When N3Cl (Cmc21) (at 2 GPa) is calculated with PET-OMAD-S+D3(BJ) (machine-learned potential) (remark: doubtful: it relaxed to a cell whose proportions differ from the given one's by over 8%; without LO-TO splitting), the ω_max(Γ) is 2201 cm-1.
When Al5P2AsN2 (I-4m2, tetragonal) (at 6 GPa) is calculated with PET-MAD-S 1.6 (machine-learned potential), the volume is 15.3 Å³ per atom.